Q: What does AM05 give for Pd2TeSe [P-6m2]?
A: The density of states within about 0.4 eV of the Fermi energy is 0.530 states/eV per atom.

Q: What does LAK give for W2MoS6O3 [Cmmm]?
A: The density of states within about 0.4 eV of the Fermi energy is 0.235 states/eV per atom.

Q: What does GGA-PBEsol give for a neutral missing silicon atom (v_Si) (next to 1 Si) in Ba5 Si3 [No. 130] (32-atom cell)?
A: The density of states within about 0.4 eV of the Fermi energy is 0.671 states/eV per atom.

Task: estimate the GFN1-xTB (tight binding) result for a neutral missing boron atom (v_B) (next to 3 N) in B3 N2 P1 [No. 156] (24-atom cell).
Answer: density of states within about 0.4 eV of the Fermi energy 0.165 states/eV per atom